Calculated properties

transition-state theory on optB88-vdW//r²SCAN+rVV10 run on amorphous HfO2 with 6.7 OH per nm², reaction O-H* + HfCp(NMe2)3 → O-Hf(C5H5)(NMe2)2* + HNMe2 (HfCp(NMe2)3 = (cyclopentadienyl)tris(dimethylamido)hafnium) at a full inhibitor layer of octylphosphonic acid (bound by OctPO3H2 + OH* → PC8H17O3* + H* + H2O; 5.0 per nm²), less one molecule per cell,, 1.19 nm² cell, gas at 10 Pa (remark: not checked against measurements; from a constrained structure, not a true saddle; one patch of a glass that a learned potential made; the final products' energy is unknown; the reference layer relaxed to a lower form; with estimated vibrations) finished: log10(net TOF / s⁻¹) at 150 °C, without competing reactions = -88.2, log10(net TOF / s⁻¹) at 250 °C, without competing reactions = -72.8, log10(net TOF / s⁻¹) at 350 °C, without competing reactions = -62.2
rev-vdW-DF2//r²SCAN+rVV10 run on clean TiN(100), MoCl5 adsorbed on a full inhibitor layer of 1,3-diisopropylimidazol-2-ylidene (bound by IiPr → C9H15N2* + ½ H2; 1.7 per nm²), less one molecule per cell,, slab cell with a surface area of 1.78 nm² (remark: not checked against measurements; its electronic state is in doubt) finished: molecular adsorption energy (negative if bound) = -5.81 eV